{"formula": "Mo1 Pd1 S4", "sg": "P2₁/c", "xc": "DFT-PBEsol", "formation energy [eV per atom]": -0.46}
{"formula": "ordered HgS₀.₂Te₀.₈", "sg": "Imm2", "xc": "Stillinger-Weber (force field)", "volume [Å³ per atom]": 31.7}
{"formula": "Al2 In1 Sb3", "sg": "Imm2", "case": "+2.25% [010]/[100] shear strain", "xc": "DFT (LDA)", "electron effective mass [electron masses]": 0.04}
{"formula": "Ge3 Zr5", "sg": "P6₃/mcm", "case": "3 GPa", "xc": "DFT-r2SCAN", "change in volume [%]": -2.212}
{"formula": "Fe4 Ga1 Ir2 Ru2 Ti4 Zn3", "sg": "Fmm2", "xc": "DFT-PBEsol", "magnetic moment [μB per atom]": 0.26}
{"formula": "Cl6 K1 Na1 Th1", "sg": "Cm", "xc": "DFT-HSE06", "remark": "doubtful", "electron effective mass [electron masses]": 0.98}
{"formula": "As1 C2 V4 Zn1", "sg": "P-6m2", "xc": "DFT-PBEsol", "density of states within about 0.2 eV of the Fermi level [states/eV per atom]": 0.527}
{"formula": "Co2 Mg2 Sn1", "sg": "P4/mbm", "xc": "DFT-PBEsol", "formation energy [eV per atom]": -0.02}